Calculated properties

With PET-OMat-S (machine-learned potential), we obtain for CoBaNaH$_6$ (F$\bar{4}$3m) (applied [110]–[001] shear of +1.12%) a strain energy E$_s$ of 0.031 meV atom⁻¹ and a τ$_{shear}$ of 0.101 GPa.
Calculations on ZnMg$_5$ (Amm2) ((100)-plane biaxial strain: +2%) with PET-OMAD-S (machine-learned potential) yield a strain energy E$_s$ of 3.773 meV atom⁻¹ and a half-trace of the in-plane stress tensor (compression negative) of 1.404 GPa.
Calculations on α-PbO2-type germania ((010)-plane biaxial strain: -3%) with SevenNet-0 (machine-learned potential) yield a strain energy E$_s$ of 21.91 meV atom⁻¹ and a half-trace of the in-plane stress tensor (compression negative) of -12.55 GPa.
Calculations on Co$_3$Mo$_2$Si$_4$ (Imm2) ((001)-plane biaxial strain: +2.4%) with DFT (r2SCAN) (remark: doubtful) yield a strain energy E$_s$ of 16.28 meV atom⁻¹.
With MACE-MPA-0 (machine-learned potential), we obtain for Pt$_2$RuTiSi$_5$ (P3m1) (uniaxial [0001] strain of -1.5%) a strain energy E$_s$ of 1.606 meV atom⁻¹ and a tension-positive uniaxial stress of -2.071 GPa.
Calculations on InAl3BAs5 (R3m) (+2.25% shear strain between [11-20] and [1-100]) with mBEEF (remark: doubtful: the k-mesh, or the interpolation on it, may be too coarse) yield a strain energy E$_s$ of 1.355 meV atom⁻¹ and a τ$_{shear}$ of 0.923 GPa.
Calculations on a sheet of Sb4S3Se3 (+1% biaxial strain in its plane) with PET-MAD-S 1.6+D3(BJ) (machine-learned potential) yield a strain energy E$_s$ of 0.892 meV atom⁻¹ and an average in-plane stress (tensile positive) of 0.387 N/m.
With SevenNet-l3i5 (machine-learned potential), we obtain for HfPbS$_3$ (R$\bar{3}$) (applied [11$\bar{2}$0]–[0001] shear of +2.25%) a strain energy E$_s$ of 0.551 meV atom⁻¹ and a τ$_{shear}$ of 0.309 GPa.
Calculations on MnGaGe (P4/nmm) (+3.6% biaxial strain in the (001) plane) with WC yield a strain energy E$_s$ of 28.41 meV atom⁻¹ and a half-trace of the in-plane stress tensor (compression negative) of 7.661 GPa.
With PET-OMat-S (machine-learned potential), we obtain for Mn$_3$Ge (Pm$\bar{3}$m) (uniaxial [001] strain of -1.5%) a strain energy E$_s$ of 0.666 meV atom⁻¹ and a tension-positive uniaxial stress of -1.145 GPa.
With DFT (r2SCAN), we obtain for InCdLiSe$_3$ (Cm) ((010)-plane biaxial strain: +1%) a strain energy E$_s$ of 1.122 meV atom⁻¹ and a half-trace of the in-plane stress tensor (compression negative) of 0.657 GPa.
Calculations on CrCo8 (I4/mmm) (+1.6% uniaxial strain along [100]) with SevenNet-0 (machine-learned potential) yield a strain energy E$_s$ of 1.088 meV atom⁻¹ and a tension-positive uniaxial stress of 2.036 GPa.
With MACE-MPA-0+D3(BJ) (machine-learned potential), we obtain for SrTa$_2$O$_6$ (strontium metatantalate) (P$\bar{3}$1m) ((10$\bar{1}$0)-plane biaxial strain: +1.2%) a strain energy E$_s$ of 2.181 meV atom⁻¹ and a half-trace of the in-plane stress tensor (compression negative) of 1.967 GPa.
With DFT (PBEsol), we obtain for Cu2In2Te3S (C2) (+2.4% uniaxial strain along [001], other dimensions held) a strain energy E$_s$ of 3.345 meV atom⁻¹ and a tension-positive uniaxial stress of 1.730 GPa.
With PET-OMat-S (machine-learned potential), we obtain for Co2Pt2NiAl (C2/m) (+3% uniaxial strain along [001], other dimensions held) a strain energy E$_s$ of 9.865 meV atom⁻¹ and a tension-positive uniaxial stress of 7.773 GPa.
With DFT (r2SCAN), we obtain for Zn$_3$Be$_3$S$_4$Te$_2$ (P3m1) ((0001)-plane biaxial strain: +0.75%) a strain energy E$_s$ of 1.102 meV atom⁻¹ and a half-trace of the in-plane stress tensor (compression negative) of 1.197 GPa.
With PET-OMat-S (machine-learned potential), we obtain for Au (gold) (uniaxial [110] strain of +1.2%) a strain energy E$_s$ of -0.099 meV atom⁻¹ and a tension-positive uniaxial stress of 0.007 GPa.
With PET-OMat-S (machine-learned potential), we obtain for Cu$_3$FeHf$_4$ (Pmmm) ((001)-plane biaxial strain: +2.4%) a strain energy E$_s$ of 11.20 meV atom⁻¹ and a half-trace of the in-plane stress tensor (compression negative) of 4.367 GPa.
Calculations on ZrHf$_3$Sb$_2$As$_2$ (P$\bar{3}$m1) ((10$\bar{1}$0)-plane biaxial strain: +3%) with DFT (r2SCAN) yield a strain energy E$_s$ of 22.56 meV atom⁻¹ and a half-trace of the in-plane stress tensor (compression negative) of 5.554 GPa.
Calculations on Al$_{11}$InO$_{17}$ (P6$_3$/mmc) ((10$\bar{1}$0)-plane biaxial strain: +2%) with DFT (PBEsol) yield a strain energy E$_s$ of 8.049 meV atom⁻¹ and a half-trace of the in-plane stress tensor (compression negative) of 5.827 GPa.
With DFT (r2SCAN), we obtain for Cs3RhF6 (C2/m) (-2% uniaxial strain along [010]) a strain energy E$_s$ of 0.805 meV atom⁻¹ and a tension-positive uniaxial stress of -0.492 GPa.
Calculations on Hg$_2$Ge$_2$PAs$_3$ (C2) ((001)-plane biaxial strain: -0.5%) with PET-OMat-S (machine-learned potential) yield a strain energy E$_s$ of 0.382 meV atom⁻¹ and a half-trace of the in-plane stress tensor (compression negative) of -0.498 GPa.
With r²SCAN+D3(BJ), we obtain for InRuMg (Amm2) ((001)-plane biaxial strain: -2.4%) a strain energy E$_s$ of 15.35 meV atom⁻¹ and a half-trace of the in-plane stress tensor (compression negative) of -6.381 GPa.
With PET-MAD-S 1.6 (machine-learned potential), we obtain for NbHf$_4$C$_4$ (I4/m) ((001)-plane biaxial strain: -3%) a strain energy E$_s$ of 38.35 meV atom⁻¹ and a half-trace of the in-plane stress tensor (compression negative) of -16.39 GPa.